## alpha-cristobalite SiO₂ (101) surface carrying 4.9 × 10¹⁴ single silanols/cm², band of the Si-O stretch of OH bonded to Si (mixed with the motion of the slab's own bonds; the higher in wavenumber of 2 such; 2 modes per cell) at the reacting site after the step Ru(chd)(CO)3 → Ru(chd)(CO)2* + CO (chd = 1,3-cyclohexadiene), 1.6 nm² supercell
DFT-PBEsol results
remark: such values missed their lab check in r2SCAN+rVV10; the product may have lower forms
harmonic wavenumber (intensity-weighted mean): 955 cm-1